First-principles data

crystal  space group  case  functional  remark  result
IrB (iridium monoboride)  P6̄m2, #187  (112̄0) surface plane, 13.6 Å thin film  r²SCAN  -  E_surf 2.32 J m⁻²
Sn₁₁Si  C2, #5  -  SCAN0  -  median ħω of optical transitions 2.640 eV
BaTiO3  C2/c  (001) surface, 11.9 Å film  HISS  doubtful: it includes the strain energy of another functional's geometry  E_surf 0.62 J m⁻²
Mo₃WOs₂Te₈  P1, #1  -  PET-OMAD-S (machine-learned potential)  -  modulus of rigidity (Hill average) 21.27 GPa; polycrystalline Young's modulus (Hill) 55.12 GPa; largest normal-mode wavenumber at the simulation cell's Brillouin-zone center 268.1 1/cm; energy of mixing ΔE_mix (reference states: Mo₂OsTe₄ and W₂OsTe₄, both in space group P1̄) -0.007 meV/atom; Poisson's ratio (Voigt–Reuss–Hill average) 0.296; longitudinal acoustic velocity (polycrystalline average) 2.852 km s⁻¹
Fr₃IrF₆  Fm3̄m, #225  neutral Oᵢ, simulation box of 30 atoms  EV93  -  net spin magnetic moment per cell 2 Bohr magnetons
Pd₂Al  -  thin film exposing the (001) face, ≈15-Å-thick layer  vdW-DF3-opt1  -  WF 5.07 eV
TaW₅Mo₆  Immm, #71  neutral Mo_W (site 2 of 3), 24-atom simulation cell, with respect to the elemental phases  r²SCAN  -  E_f 0.01 eV
Mg₅Zr₄  I4/mmm, #139  -  optB88-vdW  -  density of electronic states g(E) within roughly 0.4 eV on either side of the Fermi level 0.850 states/eV per atom
BaCaAu₂Bi₂  C2/m, #12  -  GGA-PBEsol  -  average volume per atom 28.4 Å3/atom
TiGeTe₆  C2/m, #12  2D sheet, 1-layer  r2SCAN+D3(BJ)  -  E_vac − E_VBM 4.91 eV
InGeS₃  -  Te_S in a sheet, 4.17% Te-doped  GGA-PBEsol  -  theoretical maximum bandgap in the neighbourhood of the Fermi energy 1.673 eV; theoretical energy separation between the highest filled and lowest empty states 1.673 eV
Ti₆NiAg₃Al₂  I4mm, #107  -  r2SCAN+rVV10  -  density of electronic states g(E) within roughly 0.4 eV on either side of the Fermi level 1.032 states/eV per atom
Sr2SnO2S2  C2/m  (010) surface, 3.8 Å film  r2SCAN+D3(BJ)  -  electron affinity (EA) 3.11 eV
PtAg2Cu3  R3m  (11-20) surface, 6.8 Å film  HSE  doubtful: it includes the strain energy of another functional's geometry  E_surf 1.27 J m⁻²
FeAuSb₄  P2₁/c, #14  Pd_Au, 1 in every 4 substituted  GGA-PBEsol  -  energy of substitution -0.56 eV
FeAlGe  P4₂/mmc, #131  Cu_Fe, 1 in every 8 substituted  r²SCAN  -  density of electronic states g(E) within roughly 0.4 eV on either side of the Fermi level 0.525 states/eV per atom